* C₁₄H₁₄N₂O (P1̄): DFT-HSE06 theoretical smallest direct band-gap energy Eg,dir 2.87 eV, theoretical Eg^SOC 2.83 eV
* Sr₂Cr₂O₇ (P1̄): DFT-HSE06 theoretical smallest direct band-gap energy Eg,dir 2.30 eV
* K₂VCl₄F₂ (C2/m): DFT-HSE06 theoretical smallest direct band-gap energy Eg,dir 3.06 eV
* NaNb₂O₄(AsO₄) (P2₁/c): DFT-HSE06 theoretical smallest direct band-gap energy Eg,dir 4.47 eV, theoretical Eg^SOC 4.45 eV
* BiMnS₂Cl (Pnma): DFT-HSE06 theoretical smallest direct band-gap energy Eg,dir 2.89 eV, theoretical Eg^SOC 2.04 eV
* C7H2NBr3 (P21/m): DFT-HSE06 theoretical smallest direct band-gap energy Eg,dir 4.07 eV, theoretical Eg^SOC 3.96 eV
* ZnMoF6 (R-3): GW (G₀W₀@r2SCAN) theoretical smallest direct band-gap energy Eg,dir 3.66 eV, theoretical Eg^SOC 3.55 eV, separation of the spin-resolved valence band edges Ev↑ and Ev↓ 3.83 eV, CBM splitting between the two spin channels 0.85 eV, QP weight at the VBM 0.77, Z_CBM 0.77
* AgBiIn₄Se₈ (R3m): DFT-HSE06 theoretical smallest direct band-gap energy Eg,dir 0.65 eV, theoretical Eg^SOC 0.14 eV, theoretical lowest direct bandgap including spin-orbit interaction 0.57 eV
* Sr2Cr3O8 (P-1): DFT-HSE06 theoretical smallest direct band-gap energy Eg,dir 2.13 eV
* AgClO₄·H₂O (Pbca): DFT-HSE06 theoretical smallest direct band-gap energy Eg,dir 4.96 eV, theoretical Eg^SOC 4.90 eV
* NaV₅Se₈ (Cm): DFT-HSE06 theoretical smallest direct band-gap energy Eg,dir 0.95 eV
* ScAs₃S₆ (P2₁/m): GW (G₀W₀@r2SCAN) theoretical smallest direct band-gap energy Eg,dir 1.40 eV, QP weight at the VBM 0.75, Z_CBM 0.77, theoretical Eg^SOC 1.39 eV, theoretical lowest direct bandgap including spin-orbit interaction 1.39 eV